Simulation summary

Formula, System, Theory, Remark, Result
substitutional In at the Mo site 4.6 Å below the Si-terminated (10-11) surface of hexagonal MoSi2, -, r2SCAN+rVV10 on rescaled rev-vdW-DF2 geometries, the same calculation in rev-vdW-DF2 missed its lab check on pure metals, "energy change on replacing one molybdenum atom with indium drawn from gaseous InH3 less 3/2 H2, the removed atom going to solid molybdenum 2.79 eV"
single Ta-for-Ti substitution 2.8 Å deep in the Si/Ti-terminated C54-TiSi2(131) slab, indexed with a < b < c, RPBE on rescaled rev-vdW-DF2 geometries, the same calculation in rev-vdW-DF2 missed its lab check on pure metals, Ta_Ti defect formation energy with chemical potentials from solid Ta and solid Ti 0.14 eV; energy of segregation from the corresponding site 4.6 Å deep to this site (negative if favorable) -0.01 eV
Ru in place of one Ti atom 2.2 Å below the TiN(100) surface, -, BEEF-vdW on rescaled rev-vdW-DF2 geometries, the same calculation in rev-vdW-DF2 missed its lab check on pure metals, Ru_Ti defect formation energy with chemical potentials from solid Ru and solid Ti 4.62 eV; energy of segregation from the corresponding site 4.2 Å deep to this site (negative if favorable) -0.49 eV
"H_Al in RuAl(110) (top surface layer, Al/Ru-terminated)", "H in a side position in the vacancy, including vacancy formation", RPBE on rescaled rev-vdW-DF2 geometries, the same calculation in rev-vdW-DF2 missed its lab check on pure metals, "energy to substitute H for Al, with H from ½ H2(g) and Al returned to Al(s) 2.55 eV; energy of segregation from the corresponding site 4.2 Å deep to this site (negative if favorable) -1.35 eV"
single In-for-Si substitution in the terminating Ni/Si plane of NiSi(010), axes chosen so that b < a < c, r2SCAN+rVV10 on rescaled rev-vdW-DF2 geometries, the same calculation in rev-vdW-DF2 missed its lab check on pure metals, "energy change on replacing one silicon atom with indium drawn from gaseous InH3 less 3/2 H2, the removed atom going to solid silicon -2.36 eV; energy of segregation from the corresponding site 5.0 Å deep to this site (negative if favorable) -1.72 eV"
Ti-site Pt in amorphous TiB2, averaged over sites, DFT (r2SCAN), not checked against measurements; a learned potential made the glass, E_f of the substitutional defect relative to bulk Pt and bulk Ti 1.66 eV
single Pd_Si defect 4.5 Å beneath the Si-terminated IrSi(011) surface, axes chosen so that b < a < c, BEEF-vdW on rescaled rev-vdW-DF2 geometries, "the same calculation in rev-vdW-DF2 missed its lab check on pure metals; a whole plane shifted sideways, so it may depend on the slab's size", Pd_Si defect formation energy with chemical potentials from solid Pd and solid Si 3.12 eV
Ti-site Ga in amorphous Ti38B25N37, averaged over sites, RPBE on r2SCAN geometries, not checked against measurements; a learned potential made the glass, E_f of the substitutional defect relative to bulk Ga and bulk Ti 3.24 eV
substitutional Ni replacing one N atom in the outermost plane of the N-terminated ε-TaN(10-11) surface, -, r2SCAN+rVV10 on rescaled rev-vdW-DF2 geometries, the same calculation in rev-vdW-DF2 missed its lab check on pure metals, "substitution energy (Ni taken from ferromagnetic solid Ni, N returned to gaseous NH3 minus 3/2 H2) 2.52 eV; energy of segregation from the corresponding site 4.8 Å deep to this site (negative if favorable) -3.41 eV"
stepped Rh(211) with one Rh atom at a depth of 0.7 Å replaced by Ir, -, BEEF-vdW on rescaled rev-vdW-DF2 geometries, the same calculation in rev-vdW-DF2 missed its lab check on pure metals, Ir_Rh defect formation energy with chemical potentials from solid Ir and solid Rh 0.06 eV; energy of segregation from the corresponding site 4.5 Å deep to this site (negative if favorable) 0.11 eV
Ir in place of one Si atom 4.4 Å below the Co/Si-terminated CoSi(100) surface, -, BEEF-vdW on rescaled rev-vdW-DF2 geometries, the same calculation in rev-vdW-DF2 missed its lab check on pure metals; the clean slab may be magnetic, Ir_Si defect formation energy with chemical potentials from solid Ir and solid Si 2.52 eV
In on W's site in amorphous Ru46W28N26, mean over sites, DFT (r2SCAN), not checked against measurements; a learned potential made the glass; only 2 sites gave a value, E_f of the substitutional defect relative to bulk In and bulk W 1.26 eV
Rh_Ta defect 4.2 Å beneath the Si-terminated (10-12) surface of TaSi2, -, BEEF-vdW on rescaled rev-vdW-DF2 geometries, the same calculation in rev-vdW-DF2 missed its lab check on pure metals, Rh_Ta defect formation energy with chemical potentials from solid Rh and solid Ta 0.91 eV
Bi on Ta's site in amorphous Ta4N5, mean over sites, RPBE on r2SCAN geometries, not checked against measurements; a learned potential made the glass, E_f of the substitutional defect relative to bulk Bi and bulk Ta 4.04 eV
single Ir_Al defect 5.7 Å beneath the Al-terminated NiAl(100) surface, -, r2SCAN+rVV10 on rescaled rev-vdW-DF2 geometries, the same calculation in rev-vdW-DF2 missed its lab check on pure metals; the clean slab may be magnetic, Ir_Al defect formation energy with chemical potentials from solid Ir and solid Al 1.56 eV
Rh in place of one Cu atom in the top plane of the Cu(110) surface, -, rev-vdW-DF2, this method missed its lab check on pure metals, Rh_Cu defect formation energy with chemical potentials from solid Rh and solid Cu 0.66 eV; energy of segregation from the corresponding site 3.7 Å deep to this site (negative if favorable) 0.71 eV
one gallium atom incorporated on the silicon sublattice of TiSi at 3.4 Å below the Si/Ti-terminated (210) face, cell axes ordered b < c < a, r2SCAN+rVV10 on rescaled rev-vdW-DF2 geometries, the same calculation in rev-vdW-DF2 missed its lab check on pure metals, "energy change on replacing one silicon atom with gallium drawn from gaseous GaH3 less 3/2 H2, the removed atom going to solid silicon -0.92 eV; energy of segregation from the corresponding site 5.0 Å deep to this site (negative if favorable) 0.08 eV"
W-site Pd in amorphous Ru46W28N26, averaged over sites, DFT (r2SCAN), not checked against measurements; a learned potential made the glass; only 2 sites gave a value, E_f of the substitutional defect relative to bulk Pd and bulk W 1.35 eV
Ru-site Li in amorphous Ru37Ta37N26, averaged over sites, PBEsol on r2SCAN geometries, not checked against measurements; a learned potential made the glass; only 2 sites gave a value, E_f of the substitutional defect relative to bulk Li and bulk Ru 0.58 eV